* pristine Rh(111), surface Rh atom (bonded to 9 Rh; level with the surface's top heavy atom; one of 16 alike): RPBE ΔSCF on r2SCAN+rVV10 geometries Rh 3d5/2 binding energy (referenced to the Fermi level, calibrated to one measured line) 306.78 eV, E_B(Rh 3d5/2) − E_B(substrate Rh 3d5/2) -0.44 eV